r2SCAN+rVV10 predicts that oxygen-deficient antipolar Pbca Hf0.5Zr0.5O2 with cation fractions of 6.25% Al and 6.25% Gd compensated by vacancies at 3.12% of the oxygen positions (fully relaxed, single Hf14Zr14Al2Gd2O62 SQS) has an effective coordination number of Gd of 6.4, a mean bond length of Gd of 2.308 Å, an effective coordination number of O of 3.3 and a mean bond length of O of 2.120 Å.